formula & case & method & remark & average cation charge from Bader analysis in cation layer 1 [e] & average cation charge from Bader analysis in cation layer 2 [e] & average cation charge from Bader analysis in cation layer 3 [e] & average cation charge from Bader analysis in cation layer 4 [e] & average cation charge from Bader analysis in cation layer 5 [e] & average cation charge from Bader analysis in cation layer 6 [e] \\
\hline
short-circuited Au(111)/Pca2_1-Hf$_{0.5}$Zr$_{0.5}$O$_{2}$(001)/Au(111) heterostructure & 8 cation planes thick, ordered alloy, fcc Au strained to fit the film, abrupt single-domain model, polarization counted from cubic fluorite, polarized from bottom to top, with one O moved from the film's outermost layer into the electrode at the bottom interface, one per 79 Å², neutral cell, planes counted from the interface that the polarization points away from & r²SCAN+rVV10 & not checked against measurements; an electrode reconstructed & 2.60 & 2.67 & 2.67 & 2.67 & 2.67 & 2.68 \\
a shorted capacitor of polar (Pca21) Hf0.5Zr0.5O2 (111) between Pt(111) electrodes & 6 cation planes thick, ordered alloy, fcc Pt strained to fit the film, abrupt single-domain model, polarization counted from cubic fluorite, with Si in place of all the outermost cations at its top interface, polarized away from the top interface, planes counted from the interface that the polarization points away from & r²SCAN+rVV10 & not checked against measurements; an electrode reconstructed; the film became distorted at an interface & 3.17 & 2.68 & 2.68 & 2.67 & 2.67 & 2.59 \\
shorted capacitor of tetragonal (P4mm) BaTiO$_{3}$ (001) on SrO-ended SrRuO$_{3}$(001) and under Ag(001) & 17 cation planes thick, ending in TiO2, cubic perovskite SrRuO3 and fcc Ag strained to fit the film, abrupt single-domain model, polarized away from the top interface, reached by spontaneous reversal from the opposite polarity, planes counted from the interface that the polarization points away from & r²SCAN+rVV10 & not checked against measurements & 2.21 & 1.57 & 2.28 & 1.56 & 2.29 & 1.56 \\
Pt(111)/wz-AlN(0001)/Pt(111) heterostructure under short-circuit conditions & 8 cation planes thick, fcc Pt strained to fit the film, abrupt single-domain model, with 1/3 N removed and 1/3 O added for each outermost cation at its top interface, polarized away from the top interface, planes counted from the interface that the polarization points away from & r²SCAN+rVV10 & not checked against measurements; an electrode reconstructed & 2.41 & 2.40 & 2.40 & 2.40 & 2.40 & 2.40 \\
Mo(110)/wz-Al$_{0.67}$Sc$_{0.33}$N(0001)/Mo(110) heterostructure under short-circuit conditions & 8 cation planes thick, ordered alloy with zigzag chains of the rarer cation, bcc Mo strained to fit the film, abrupt single-domain model, with W in place of the metal of the electrode's first plane at its top interface, polarized away from the top interface, planes counted from the interface that the polarization points away from & r²SCAN+rVV10 & not checked against measurements & 2.18 & 2.22 & 2.22 & 2.22 & 2.22 & 2.22 \\
FE HfO$_{2}$(111) (Pca2_1) between (111)-oriented nickel plates with no voltage across them & 6 cation planes thick, fcc Ni strained to fit the film, abrupt single-domain model, polarization counted from cubic fluorite, planes counted from the interface that the polarization points away from & r²SCAN+rVV10 & not checked against measurements & 2.58 & 2.66 & 2.66 & 2.66 & 2.65 & 2.52 \\
a shorted capacitor of polar (Pca21) HfO2 (001) between W(110) electrodes & 8 cation planes thick, bcc W strained to fit the film, abrupt single-domain model, polarization counted from cubic fluorite, polarized from bottom to top, with one O moved from the film's outermost layer into the electrode at the top interface, one per 79 Å², neutral cell, planes counted from the interface that the polarization points away from & r²SCAN+rVV10 & not checked against measurements & 2.44 & 2.65 & 2.65 & 2.65 & 2.66 & 2.66 \\
a shorted capacitor of wurtzite Al0.86Sc0.14N (0001) between Nb-ended NbN(111) electrodes & 8 cation planes thick, ordered alloy with zigzag chains of the rarer cation, rock-salt NbN strained to fit the film, abrupt single-domain model, planes counted from the interface that the polarization points away from & r²SCAN+rVV10 & not checked against measurements & 2.29 & 2.32 & 2.32 & 2.32 & 2.32 & 2.32 \\